formula; space group; case; theory; remark; result
zinc gallium selenide; P-42m; -; HSE06 hybrid DFT; -; volume 24 Å³/atom
MoZr3S4Se2Te2; P1; -; r2SCAN+D3(BJ); -; net magnetic moment 0.2 μB/atom
Sb2Se2Te; R3m; uniaxially strained by -1.2% along [1-100]; rVV10; without LO-TO splitting; highest zone-center phonon frequency 179 cm-1
magnesium cyanamide; R-3m; uniaxially strained by -0.8% along [11-20]; PET-MAD-S 1.6 (machine-learned potential); -; "energy relative to the unstrained cell 0.282 meV/atom; uniaxial stress, positive in tension -1.047 GPa"
Al5As3Sb2; Imm2; +1% biaxial strain in the (001) plane; r2SCAN0; -; calculated smallest direct gap 2.271 eV
AuZrBr6; P-1; -; HSE06+D3(BJ); without LO-TO splitting; highest zone-center phonon frequency 253 cm-1
AlCu2Ti; P4mm; -; GGA-PBEsol; -; bulk modulus 139 GPa
NaCrTiS4; Cm; at 10 GPa; GGA-PBEsol; without LO-TO splitting; highest zone-center phonon frequency 440 cm-1
AgGaSeTe; I212121; -; HSE06 hybrid DFT; -; calculated smallest direct gap 1.288 eV
In6SbPTe4; C2/m; -; AM05; doubtful: it includes the strain energy of another functional's geometry; formation energy -0.2 eV/atom
CuLiNaPS4; I-4; ε_biax = +0.8% in the (001) plane; r2SCAN meta-GGA; -; "lattice constant a 6.049 Å; lattice constant c 8.575 Å; density 2.675 g/cm³; mean distance to the nearest neighbour 2.240 Å; shortest distance from Li to its first shell of neighbours 2.479 Å; longest distance from Li to its first shell of neighbours 2.479 Å"
SbTe; I4/mmm; -; GGA-PBEsol; -; lowest optical phonon at the zone centre (negative if imaginary) 57.44 cm⁻¹